Computed values

Calculations on Cs2CuMnI2Cl4 in Fmmm with r2SCAN+rVV10 yield an electron effective mass of 0.37 m₀.

Calculations on ordered Sn0.25Si0.75O2 in P3 with DFT (r2SCAN) yield an electron effective mass of 0.75 m₀.

Calculations on MgHg2S3 in Cmc21 with LAK yield an electron effective mass of 0.17 m₀.

Calculations on CdSnS2 in P63mc with DFT (r2SCAN) yield an electron effective mass of 0.35 m₀.